cubic Ga3AlP4 (P-43m), N at an interstitial site (N(i)), atomically ordered alloy by DD-RSH-CAM (remark: a lower state may be missing; a charge may not be stable; this method missed its lab check) → upper limit of the stable charge-state range 2 e